Calculated properties

formula & system & functional & remark & result \\
\hline
(OH + H)/Si(100)-(2×1) (1 OH and 1 H per dimer, all OH on the same side of the row) & tricarbonyl(2,3-dimethylbutadiene)ruthenium adsorbed, lateral cell area: 1.18 nm² & transition-state theory on rev-vdW-DF2//r2SCAN+rVV10 & not checked against measurements & log10 of the rate constant of molecular desorption in s⁻¹ (150 °C) 12.0 \\
4H-SiC(0001), with one H on each top Si atom & RuO4 adsorbed, 0.98 nm² cell & transition-state theory on optB88-vdW//r2SCAN+rVV10 & not checked against measurements; on the hexagonally stacked one of this polytype's two terraces & log10 of the rate constant of molecular desorption in s⁻¹ (150 °C) 12.2; log10 of the rate constant of molecular desorption in s⁻¹ (250 °C) 12.7; log10 of the rate constant of molecular desorption in s⁻¹ (350 °C) 13.0 \\